Computed values

Task: estimate the r2SCAN+U result for trigonal Ba2Mo2F11 in P32, no. 145.
Answer: splitting between the top valence band and the next same-spin band 0.00 eV and depth of the opposite-spin valence-band top below the VBM 1.82 eV

Q: What does r2SCAN+U give for orthorhombic K2CrCl5·H2O in Pnma, no. 62?
A: The splitting between the top valence band and the next same-spin band is 0.00 eV.

Q: What does r2SCAN+U give for orthorhombic Sr3Fe2O5 in Cmmm, no. 65?
A: The splitting between the top valence band and the next same-spin band is 0.15 eV.

Q: What does r2SCAN meta-GGA give for monoclinic Na2MnRh2S6 in C2/m, no. 12?
A: The splitting between the top valence band and the next same-spin band is 0.06 eV.

Task: estimate the r2SCAN meta-GGA result for LiBa3Ru2O9 in Cmcm.
Answer: splitting between the top valence band and the next same-spin band 0.00 eV

Task: estimate the r2SCAN+U result for monoclinic SrNi2(AsO4)2·2H2O in C2/m, no. 12.
Answer: splitting between the top valence band and the next same-spin band 0.21 eV

Q: What does r2SCAN+rVV10 give for Rb2TlNbCl6 in I4/m?
A: The splitting between the top valence band and the next same-spin band is 0.01 eV.

Task: estimate the r2SCAN meta-GGA result for rhombohedral Na3Y3MnS8 in R-3m, no. 166.
Answer: splitting between the top valence band and the next same-spin band 0.00 eV

Task: estimate the r2SCAN meta-GGA result for Ru2CrGe in Fm-3m.
Answer: splitting between the top valence band and the next same-spin band 0.11 eV

Task: estimate the r2SCAN+U result for Ce2W3O12 in C2/c.
Answer: splitting between the top valence band and the next same-spin band 0.00 eV and depth of the opposite-spin valence-band top below the VBM 2.75 eV

Task: estimate the r2SCAN+U result for hexagonal yttrium orthoferrite in P63cm, no. 185.
Answer: splitting between the top valence band and the next same-spin band 0.00 eV

Task: estimate the r2SCAN+rVV10 result for monoclinic Tl3Ce2YSe6 in C2/m, no. 12.
Answer: splitting between the top valence band and the next same-spin band 0.00 eV and depth of the opposite-spin valence-band top below the VBM 0.54 eV

Task: estimate the r2SCAN+U result for cubic manganese(II) hexafluorotitanate in Fm-3m, no. 225.
Answer: splitting between the top valence band and the next same-spin band 0.01 eV

Q: What does r2SCAN+U give for monoclinic Sr2CrSbO6 in P21/c, no. 14?
A: The splitting between the top valence band and the next same-spin band is 0.14 eV.

Task: estimate the r2SCAN meta-GGA result for monoclinic Na3Zn2RuO6 in C2/m, no. 12.
Answer: splitting between the top valence band and the next same-spin band 0.04 eV

Task: estimate the r2SCAN+U+rVV10 result for monoclinic PbFeCl5 in C2/c, no. 15.
Answer: splitting between the top valence band and the next same-spin band 0.82 eV